Computed values

Sn at an Ru site in a-Ru50Zr50, averaged over sites; RPBE on r2SCAN geometries (remark: not checked against measurements; a learned potential made the glass; sites were chosen for an easy hop of the host's atom); activation barrier for a jump into an adjacent vacant Ru site: 0.82 eV
Ge at an Ru site in a-Ru37Ta37N26, averaged over sites; r²SCAN (remark: not checked against measurements; a learned potential made the glass; some hops end in hardly any well; only 1 site gave a value; sites were chosen for an easy hop of the host's atom); activation barrier for a jump into an adjacent vacant Ru site: 1.32 eV